First-principles data

Task: estimate the BEEF-vdW result for GeSb4Se7 [P-3m1].
Answer: E_form -0.3 eV atom⁻¹

Task: estimate the DFT (PBEsol) result for Mg4SeSTe2 [Ama2].
Answer: E_form -1.0 eV atom⁻¹

Task: estimate the TPSS result for Hf3VS4Te4 [P3m1] (remark: doubtful: it includes the strain energy of another functional's geometry).
Answer: E_form -1.1 eV atom⁻¹

Q: What does DFT (PBEsol) give for AlZn2AgSe4 [Pm]?
A: The E_form is -0.6 eV atom⁻¹.

Task: estimate the SevenNet-l3i5 (machine-learned potential) result for ZrBa6O8 [Fm-3m].
Answer: E_form -2.7 eV atom⁻¹

Q: What does WC give for SnAuAs [C2] (remark: doubtful: it includes the strain energy of another functional's geometry)?
A: The E_form is -0.1 eV atom⁻¹.

Task: estimate the MS-PBEl result for InAgIrMg [P-42m] (remark: doubtful: it includes the strain energy of another functional's geometry).
Answer: E_form -0.2 eV atom⁻¹

Q: What does r2SCAN meta-GGA give for Ba2Cd2AsSbF2 [P4mm]?
A: The E_form is -2.0 eV atom⁻¹.